DFT results

Calculations on C2221 Y3TaO7(110) on P63mc ZnS(10-10) [4H polytype] with r2SCAN+rVV10 yield a separation work of 1.00 J/m2, a shortest film–substrate distance of 1.94 Å and an interfacial dipole shift of -1.02 eV.
With r2SCAN+rVV10, we obtain for Cmcm AgCuS(010) on Pm-3m LaAlO3(110) a separation work of 0.885 J/m2, a shortest film–substrate distance of 2.10 Å and an interfacial dipole shift of -0.0634 eV.